First-principles data

crystal & space group & system & theory & remark & result \\
\hline
Al$_4$BaO$_7$ & Pmn2$_1$ & N dopant on an O site (N$_{\mathrm{O}}$), 4b site (0.22, 0.86, 0.33) & r2SCAN with HSE06 band edges & - & transition level ε(+3/+2) measured from the VBM 1.17 eV; transition level ε(+3/+2) measured down from the CBM 4.89 eV; transition level ε(0/-1) measured from the VBM 2.49 eV; transition level ε(0/-1) measured down from the CBM 3.57 eV \\
SnHgCu$_2$Te$_2$Se$_2$ & C2 & Sn vacancy (V$_{\mathrm{Sn}}$) & HSE06 & further charges may be stable & transition level ε(+2/+1) measured from the VBM 0.31 eV; transition level ε(+2/+1) measured down from the CBM 0.06 eV \\
Na3Tm2InSe6 & C2/m & Na on Tm's site & HSE06 & 4f levels left out & transition level ε(0/-2) measured from the VBM 0.53 eV; transition level ε(0/-2) measured down from the CBM 1.68 eV \\
Ti$_2$O$_9$P$_2$ & P-1 & Li interstitial (Li$_{\mathrm{i}}$) & r2SCAN with HSE06 band edges & further charges may be stable & transition level ε(+1/0) measured from the VBM 3.49 eV; transition level ε(+1/0) measured down from the CBM 1.31 eV \\
stannite HgCu$_2$GeS$_4$ & I-42m & Hg-on-Cu antisite (Hg$_{\mathrm{Cu}}$) & HSE06 & - & transition level ε(+1/0) measured from the VBM 1.08 eV; transition level ε(+1/0) measured down from the CBM 0.00 eV \\
CdGa4Sb4Se & R3m & C on Sb's site, site 3a at 0 0 0.75 & r2SCAN+rVV10 with HSE06 band edges & - & transition level ε(0/-1) measured from the VBM 0.03 eV; transition level ε(0/-1) measured down from the CBM 0.77 eV \\
orthorhombic magnesium silicon nitride & Pna2$_1$ & N-on-Si antisite (N$_{\mathrm{Si}}$) & r2SCAN with HSE06 band edges & - & transition level ε(+1/0) measured from the VBM 1.84 eV; transition level ε(+1/0) measured down from the CBM 3.69 eV; transition level ε(0/-1) measured from the VBM 2.86 eV; transition level ε(0/-1) measured down from the CBM 2.67 eV; transition level ε(-1/-2) measured from the VBM 3.98 eV; transition level ε(-1/-2) measured down from the CBM 1.55 eV \\
NaP & P212121 & Ge on P's site, site 4a at 0.15 0.18 0.12 & DD-RSH-CAM & - & transition level ε(+1/0) measured from the VBM 0.34 eV; transition level ε(+1/0) measured down from the CBM 1.46 eV; transition level ε(0/-1) measured from the VBM 0.77 eV; transition level ε(0/-1) measured down from the CBM 1.02 eV \\
MgZnO2 & Pmc21 & Al on Mg's site & DD-RSH-CAM & - & transition level ε(+1/0) measured from the VBM 5.66 eV; transition level ε(+1/0) measured down from the CBM 0.08 eV \\
PdAg$_2$BaF$_6$ & C2/m & La dopant on a Ba site (La$_{\mathrm{Ba}}$) & DD-RSH-CAM & further charges may be stable & transition level ε(+1/0) measured from the VBM 4.74 eV; transition level ε(+1/0) measured down from the CBM 1.60 eV \\
AlLiK$_2$P$_2$ & Ibam & H interstitial (H$_{\mathrm{i}}$) & r2SCAN with HSE06 band edges & - & transition level ε(+1/-1) measured from the VBM 1.43 eV; transition level ε(+1/-1) measured down from the CBM 1.21 eV \\
ZnP2S6 & C2/c & interstitial Zn & HSE06 & further charges may be stable & transition level ε(+2/0) measured from the VBM 1.60 eV; transition level ε(+2/0) measured down from the CBM 1.45 eV \\
GaInAg$_2$Se$_4$ & I-4 & Mg dopant on an In site (Mg$_{\mathrm{In}}$) & HSE06 & - & transition level ε(0/-1) measured from the VBM 0.05 eV; transition level ε(0/-1) measured down from the CBM 1.13 eV \\
CdAg$_4$Si$_2$S$_7$ & Cc & S vacancy (V$_{\mathrm{S}}$), on the 4a site, fractional coordinates 0.43, 0.28, 0.94 & r2SCAN with HSE06 band edges & further charges may be stable & transition level ε(+2/0) measured from the VBM 0.83 eV; transition level ε(+2/0) measured down from the CBM 1.55 eV; transition level ε(0/-1) measured from the VBM 1.89 eV; transition level ε(0/-1) measured down from the CBM 0.49 eV; transition level ε(-1/-2) measured from the VBM 2.30 eV; transition level ε(-1/-2) measured down from the CBM 0.08 eV \\
wurtzite ZnO & P63mc & Cu on Zn's site next to Si on Zn's site & r2SCAN & - & transition level ε(+2/+1) measured from the VBM 0.78 eV \\
WBi$_6$O$_{12}$ & R-3 & O vacancy (V$_{\mathrm{O}}$), Wyckoff position 18f (0.04, 0.2, 0.39) & DD-RSH-CAM & - & transition level ε(+2/0) measured from the VBM 2.40 eV; transition level ε(+2/0) measured down from the CBM 1.44 eV \\
β-calcium tetraborate & - & B vacancy (V$_{\mathrm{B}}$), 4b site (0.25, 0.82, 0.02) & r2SCAN with HSE06 band edges & further charges may be stable & transition level ε(-2/-3) measured from the VBM 3.75 eV; transition level ε(-2/-3) measured down from the CBM 4.84 eV \\
Sr2ZnSi2O7 & P-421m & Al on Zn's site & HSE06 & further charges may be stable & transition level ε(+1/-1) measured from the VBM 5.68 eV; transition level ε(+1/-1) measured down from the CBM 0.13 eV \\
Bi$_3$LuO$_6$ & R-3 & Co dopant on a Lu site (Co$_{\mathrm{Lu}}$), on the 3a site, fractional coordinates 0, 0, 0 & r2SCAN with HSE06 band edges & further charges may be stable; Its formation energy is below zero at every Fermi level, so either the crystal takes up this defect in bulk, or a competing phase that would limit it isn't listed & transition level ε(+2/+1) measured from the VBM 0.52 eV; transition level ε(+2/+1) measured down from the CBM 2.94 eV; transition level ε(+1/0) measured from the VBM 0.84 eV; transition level ε(+1/0) measured down from the CBM 2.62 eV; transition level ε(0/-1) measured from the VBM 1.73 eV; transition level ε(0/-1) measured down from the CBM 1.73 eV \\
Bi10Mo3O24 & C2 & Mo on Bi's site, site 4c at 0.24 0.48 0.81 & HSE06 & From another starting structure this defect rearranged the whole cell, so a lower form exists, its energies are upper limits, and its levels may be wrong & transition level ε(+3/+2) measured from the VBM 2.56 eV; transition level ε(+3/+2) measured down from the CBM 1.26 eV; transition level ε(+2/0) measured from the VBM 2.74 eV; transition level ε(+2/0) measured down from the CBM 1.08 eV; transition level ε(0/-1) measured from the VBM 3.18 eV; transition level ε(0/-1) measured down from the CBM 0.64 eV \\
zinc blende ZnS & F-43m & Li dopant on a Zn site (Li$_{\mathrm{Zn}}$) & DD-RSH-CAM & further charges may be stable & transition level ε(+1/-1) measured from the VBM 0.63 eV; transition level ε(+1/-1) measured down from the CBM 3.45 eV \\
ilmenite-type lithium niobate & - & Li self-interstitial (Li$_{\mathrm{i}}$) & r2SCAN with HSE06 band edges & further charges may be stable & transition level ε(+1/0) measured from the VBM 4.59 eV; transition level ε(+1/0) measured down from the CBM 0.91 eV \\
CdCu$_2$SiSeS$_3$ & Cm & Mg dopant on a Cu site (Mg$_{\mathrm{Cu}}$) & r2SCAN with HSE06 band edges & - & transition level ε(+1/0) measured from the VBM 2.06 eV; transition level ε(+1/0) measured down from the CBM 0.03 eV \\
2H-YCuO2 & P63/mmc & O vacancy & r2SCAN with HSE06 band edges & further charges may be stable & transition level ε(+2/+1) measured from the VBM 0.97 eV; transition level ε(+2/+1) measured down from the CBM 2.98 eV; transition level ε(+1/0) measured from the VBM 1.33 eV; transition level ε(+1/0) measured down from the CBM 2.61 eV \\
alpha-alumina & - & Si dopant on an Al site (Si$_{\mathrm{Al}}$) & r2SCAN & - & transition level ε(+1/-1) measured from the VBM 6.29 eV \\
SnHgCu$_2$Se$_3$S & Cm & Sn vacancy (V$_{\mathrm{Sn}}$) & r2SCAN with HSE06 band edges & further charges may be stable & transition level ε(+2/+1) measured from the VBM 0.29 eV; transition level ε(+2/+1) measured down from the CBM 0.12 eV \\
SnGa$_4$Sb$_2$Se & I-42m & C dopant on a Sb site (C$_{\mathrm{Sb}}$) & r2SCAN+rVV10 with HSE06 band edges & - & transition level ε(0/-1) measured from the VBM 0.02 eV; transition level ε(0/-1) measured down from the CBM 0.65 eV \\
C$_6$H$_5$K$_2$NaO$_7$ (sodium dipotassium citrate) & P-1 & F dopant on an O site (F$_{\mathrm{O}}$), 2i site at (0.41, 0.09, 0.2) & HSE06 & - & transition level ε(+1/-1) measured from the VBM 2.86 eV; transition level ε(+1/-1) measured down from the CBM 3.38 eV \\
scheelite-type calcium selenate & - & H interstitial (H$_{\mathrm{i}}$) & r2SCAN with HSE06 band edges & - & transition level ε(+1/0) measured from the VBM 3.24 eV; transition level ε(+1/0) measured down from the CBM 2.53 eV; transition level ε(0/-1) measured from the VBM 3.40 eV; transition level ε(0/-1) measured down from the CBM 2.38 eV \\
CdBeSi$_2$P$_4$ & I-4 & P vacancy (V$_{\mathrm{P}}$) & DD-RSH-CAM & - & transition level ε(+1/0) measured from the VBM 0.69 eV; transition level ε(+1/0) measured down from the CBM 1.40 eV; transition level ε(0/-1) measured from the VBM 1.24 eV; transition level ε(0/-1) measured down from the CBM 0.85 eV \\
Bi$_3$AcS$_6$ & P2$_1$/m & H interstitial (H$_{\mathrm{i}}$) & DD-RSH-CAM & - & transition level ε(+1/-1) measured from the VBM 1.73 eV; transition level ε(+1/-1) measured down from the CBM 0.37 eV \\
BeSeO$_3$·H$_2$O & P2$_1$2$_1$2$_1$ & Be self-interstitial (Be$_{\mathrm{i}}$) & DD-RSH-CAM & - & transition level ε(+2/+1) measured from the VBM 3.91 eV; transition level ε(+2/+1) measured down from the CBM 4.99 eV; transition level ε(+1/0) measured from the VBM 4.29 eV; transition level ε(+1/0) measured down from the CBM 4.60 eV; transition level ε(0/-1) measured from the VBM 5.93 eV; transition level ε(0/-1) measured down from the CBM 2.96 eV \\